Calculated properties

With LDA, we obtain for perovskite (SrTiO3)_8 containing 2 substitutional Sn at Ti positions (one quasi-random cell, stress-free, space group Cmc21, pseudocubic axes a ≤ b ≤ c) (remark: not checked against measurements) a lattice parameter along the a axis of 3.879 angstrom, a b lattice parameter of 3.899 angstrom, a c-axis lattice constant of 3.899 angstrom, a unit-cell volume per formula unit (V/Z) of 58.95 Å^3, a ⟨B–X–B⟩ angle (B = octahedral cation, X = bridging anion) of 166.8 deg and a largest cell-angle deviation Δθ_max from 90° of 0.3 deg.
With GGA-PBEsol, we obtain for ferroelectric Pca21-phase Hf0.25Zr0.75O2 with uncompensated V_O (1.56% of O sites) (zero external stress, random alloy modelled by one Zr24Hf8O63 SQS) (remark: not checked against measurements) a cell parameter a of 5.248 angstrom, a unit-cell parameter b of 5.043 angstrom and a c-axis lattice parameter of 5.054 angstrom.
With LDA, we obtain for rocksalt MgO (stress-free, space group Fm-3m, pseudocubic axes a ≤ b ≤ c) (remark: this method missed its lab check) a lattice parameter along the a axis of 4.162 angstrom, a b lattice parameter of 4.162 angstrom, a c-axis lattice constant of 4.162 angstrom and a unit-cell volume per formula unit (V/Z) of 18.02 Å^3.
With HSE06, we obtain for polar orthorhombic (Pca21) Hf0.5Zr0.5O2 with V on 6.25% of the cation sites and N on 3.12% of the anion sites (zero external stress, random alloy modelled by one Hf15Zr15V2O62N2 SQS) (remark: not checked against measurements) a cell parameter a of 5.280 angstrom, a unit-cell parameter b of 5.026 angstrom and a c-axis lattice parameter of 5.066 angstrom.
With GGA-PBEsol, we obtain for rutile-type TiO2 with 2 substitutional Sc on the Ti sublattice and 2 interstitial H per 8-formula-unit cell (lowest-energy arrangement identified, zero stress, space group P1, ideal rutile cell setting with a ≤ b) (remark: not checked against measurements) a lattice parameter along the a axis of 4.566 angstrom, a b lattice parameter of 4.770 angstrom, a c-axis lattice constant of 3.013 angstrom, a unit-cell volume per formula unit (V/Z) of 32.81 Å^3 and a largest cell-angle deviation Δθ_max from 90° of 0.4 deg.
With r²SCAN, we obtain for layered hexagonal phase of GaN with an yttrium cation fraction of 16.7%, constrained to stay flat (in-plane lattice fixed to that of wurtzite (0001) at +1% biaxial strain, one Ga40Y8N48 special quasirandom structure) (remark: not checked against measurements) a cell parameter a of 3.325 angstrom and a c-axis lattice parameter of 5.066 angstrom.
With r2SCAN+rVV10, we obtain for wurtzite Al0.67Sc0.33N with Ca on 4.17% of the cation sites and Ti on 4.17% of the cation sites (stress-free, one quasi-random Al28Sc16Ti2Ca2N48 cell) (remark: not checked against measurements) a cell parameter a of 3.303 angstrom and a c-axis lattice parameter of 5.005 angstrom.
When La3Ni2B2N3 (I4/mmm) is measured, a = 3.725 Å (tetragonal). With r²SCAN, we obtain for La3Ni2B2N3 (I4/mmm) a unit-cell edge length a of 3.759 angstrom and a c-axis lattice parameter of 19.905 angstrom.